Simulation summary

formula	space group	case	theory	remark	result
gaseous SnF(hmds)	-	name: (bis(trimethylsilyl)amido)fluorotin	ωB97X-D3(BJ)	-	internuclear separation R(Sn–F) 1.965 Å; internuclear separation R(Sn–N) 2.025 Å; fluorine–tin–nitrogen angle 96 °
exchange reaction InF₃(g) + SiH(CH₃)₃(g) → InHF₂(g) + SiF(CH₃)₃(g)	-	-	CCSD(T)//ωB97X-D3(BJ)	not checked against measurements; its basis overbinds saddles with such heavy atoms, so the barrier is probably too low	ΔH‡ (298 K, singlet path, vs. separated reactants) -28.4 kJ mol⁻¹
amorphous Ga-Zn oxide (Ga:Zn = 2:1)	-	H atom (neighbours Ga at 1.54 Å (which has 3 O); nearest O at 2.80 and 2.87 Å) at interstitial H (charge -1; as H on metal; nearest metals Ga at 1.5 Å, Ga at 3.3 Å, Zn at 3.3 Å, Ga at 3.3 Å and Ga at 3.4 Å)	LAK on r2SCAN geometries	such values missed their lab check, which had only other elements; a learned potential made the glass; usually not the lowest form at this charge; includes a lasting rearrangement of the glass	quadrupolar coupling C_Q(²H) 0.082 MHz; electric-field-gradient (EFG) asymmetry η 0.04
IrAl(001)/PbZr₀.₅Ti₀.₅O₃(001)/IrAl(001) capacitor (P4mm film, Ir-terminated electrodes) under short-circuit boundary conditions	-	17 cation planes thick, ending in (Zr,Ti)O2, ordered alloy, CsCl-type IrAl strained to fit the film, abrupt single-domain model	r2SCAN+rVV10	not checked against measurements; the electrode is strained by up to 5.7%; sensitive to the k-mesh; carriers spilled into the film in r2SCAN+rVV10, so barriers and fields reflect a pinned band edge, not the interface	electric displacement at the centre of the film 72.5 μC cm⁻²
Si(110), with one H on each top Si atom	-	ordered monolayer of the alkyne C8H6 (Si-H* + R-C≡CH → Si-CH=CHR*, R = phenyl), 3.19 molecules per nm², 2 per cell	rev-vdW-DF2	this kind of calculation missed its lab check; such changes were mostly too negative	vacuum level shift ΔE_vac on coating, excluding band bending -0.66 eV
(101)-oriented alpha-cristobalite SiO₂ with a silanol number of 4.9 OH/nm2 (all single silanols)	-	reaction O-AlMeCl* + N2H4 → O-AlCl(NHNH2)* + CH4 (co-reactant's ligand exchange; following O-H* + AlMe2Cl → O-AlMeCl* + CH4; the grafted Al is bonded to one O and one OH of the surface), slab area 1.63 nm² per cell	r2SCAN+rVV10	-	ZPE correction to the activation energy relative to the adsorbed state -0.10 eV; zero-point energy correction to the transition-state energy relative to the separated reactants -0.02 eV; ZPE contribution to ΔE_rxn (separated products relative to separated reactants) -0.03 eV
HfO₂:La (Pca2₁, 6.25% cation-site substitution, 1.56% of O sites vacant for charge balance)	-	-1% biaxial strain relative to the polar phase's (001) plane, lowest-energy orientation for this phase, one Hf₃₀La₂O₆₃ SQS cell	GGA-PBEsol	not checked against measurements	shortest edge length of the pseudo-cubic unit cell 4.993 Å; intermediate pseudocubic lattice parameter 5.123 Å; largest pseudocubic lattice parameter 5.206 Å
a Ga dangling bond (backed by three N) with added SH near the interface of HfO2 on GaN(0001)	-	0.7 Å into the GaN from interface 1, the Ga face, (0001), of GaN against HfO2	HSE	one site in one model; a lower structure may be missing; the passivant also bonds to other atoms; its depth differs with its charge; this method missed its lab check	Et − Ev (+2/0), GaN 1.00 eV
Ge–O bond cleavage in Ge(OH)₃-OSiH₃ (a cluster model of SiGe oxide) by aqueous HF₂⁻	-	without additional explicit water molecules, etchant 1 mol L⁻¹, associative route	ωB97M-V/SMD//B3LYP-D4	this method missed its lab check; with so few waters the barrier may be far off	Δ‡G at 25 °C (greatest increase from the reactants or any preceding local minimum) 29.9 kJ mol⁻¹; log10 k (Eyring, per bond, k in s⁻¹, 25 °C, 1 M etchant) 7.6; log_10 of the per-bond second-order Eyring rate constant (M⁻¹ s⁻¹) at 25 °C in the dilute limit 9.0
β-Si3N4(0001) with 6.0 NH2 and 6.0 NH per nm²	-	band of the Si-N stretch of NH2 bonded to Si (mixed with the motion of the slab's own bonds; 5 modes per cell) at the reacting site before the step N-H* + Hf(NMe2)4 → N-Hf(NMe2)3* + HNMe2, 1.5 nm² cell	rev-vdW-DF2	such values missed their lab check in r2SCAN+rVV10	intensity-weighted band centre (harmonic) 809 cm⁻¹
free-standing wurtzite (P6_3mc) GaN(101̄0) slab with 6 cation layers	-	2×1 cell, bare, 1 Al_Ga per 33 Å² cell, dopants in the second cation layer	one-shot HSE06 on r2SCAN+rVV10 orbitals and geometries	not checked against measurements; the k-mesh can miss a band edge	ionization potential (IP) at the face nearest the dopants 6.49 eV; far-side ionization potential (IP) 6.51 eV; EA (surface nearest the dopants) 3.58 eV; far-side electron affinity 3.60 eV; calculated VBM–CBM gap (counting any surface states) 2.91 eV
second transition state in the aqueous cleavage of the Si-N bond of Si(NH₂)(OH)₂-NH₂ (a silicon nitride cluster model) by HF₂⁻ with NH₄⁺	-	3 further explicit waters, etchant at 1 mol/L, its parts already together, associative path; at this point: Si-N breaks	ωB97M-V/SMD//B3LYP-D4	-	Si–N(leaving group) Wiberg bond index 0.08; IAO-derived charge of the silicon center 1.94 e; IAO charge on the leaving N -0.86 e
4H-SiC	#186	Ti–F defect pair (Ti_Si–F_C), 4H phase, charge state -1, on the C site coordinated by 4 Si at 1.89 Å and the Si site coordinated by 4 C at 1.89 to 1.90 Å	r²SCAN	such values missed their lab check; the frozen core may make Si's shifts 10 to 20% too large	ΔEB(Si 2p) w.r.t. perfect bulk (initial-state approx., 1 atom, 2.3 Å from defect center) -0.90 eV; ΔEB(Si 2p) w.r.t. perfect bulk (initial-state approx., 1 atom, 2.4 Å from defect center) -1.01 eV; ΔEB(Si 2p) w.r.t. perfect bulk (initial-state approx., 1 atom, 2.5 Å from defect center) 0.35 eV; ΔEB(Si 2p) w.r.t. perfect bulk (initial-state approx., 1 atom, 3.0 Å from defect center) -0.32 eV; ΔEB(Si 2p) w.r.t. perfect bulk (initial-state approx., 1 atom, 3.3 Å from defect center) -0.52 eV; silicon 2p initial-state core-level shift (CLS) in binding energy with respect to the pristine crystal, for the one atom with the lower value among 2 inequivalent types 3.4 Å from the center of the defect -0.53 eV
coherent epitaxial film of Al₀.₂₅Ga₀.₇₅N on the (0001) surface of GaN	-	Ga atom (bonded to 3 N at 1.95 to 2.00 Å; 1.9 Å from the defect's centre; 3.5 Å into the GaN from the interface at the Ga face (0001) of GaN) at an N vacancy (charge 0; spin moment 1 μB; 4.2 Å into the GaN from the interface at the Ga face (0001) of GaN) in a stack	PBEsol ΔSCF on HSE06 geometries	atoms' shifts narrowly missed their lab check; one small model of the interface; the alloy is an ordered stand-in	ΔEB^initial(Ga 2p) vs. the same atom without the defect 0.34 eV; final-state (screening) contribution to the Ga 2p binding energy shift relative to the same atom in the defect-free structure -0.57 eV
the aqueous cleavage of the Si-O bond of SiF3-OSi(OH)3 (a cluster model of SiO2) by acid hydrolysis with H3O⁺	-	6 further explicit waters, etchant at 1 mol/L, associative path	ωB97M-V/C-PCM//B3LYP-D4	this method missed its lab check; probably too high, as the hydronium must stay beside the bond	Δ‡G at 25 °C (greatest increase from the reactants or any preceding local minimum) 59.6 kJ mol⁻¹; log10 k (Eyring, per bond, k in s⁻¹, 25 °C, 1 M etchant) 2.4
reaction Ru(dmbd)(CO)3* → Ru(CH3C(CH2)C(CH2)CH2)(CO)3* + H* on Al-terminated RuAl(100) precovered with 22.3 Ru per nm²	-	1.61 nm² cell, dmbd: 2,3-dimethylbutadiene	rev-vdW-DF2	this method missed its lab check on clean surfaces' barriers; the search may have missed a lower arrangement of the layer; it binds differently on the clean surface	transition-state energy relative to that on the clean surface, both referenced to the gas phase -4.65 eV